Calculated properties

At the r²SCAN level, K2LuInO4 [P2/m, no. 10] shows a ρ of 6.030 g/cc, an average nearest-neighbor distance ⟨dNN⟩ of 2.360 angstrom, a unit-cell parameter a of 5.774 angstrom, a unit cell dimension b of 3.343 angstrom, a unit-cell parameter c of 6.466 angstrom and a β angle of the conventional unit cell of 107.6 °.

According to r²SCAN, Zr4GaC2S [P-6m2] has a ρ of 6.259 g/cc, an average nearest-neighbor distance ⟨dNN⟩ of 2.443 angstrom, a unit-cell parameter a of 3.382 angstrom, a unit-cell parameter c of 13.14 angstrom and a mean distance between the carbon site and the 6 closest atoms of 2.315 angstrom.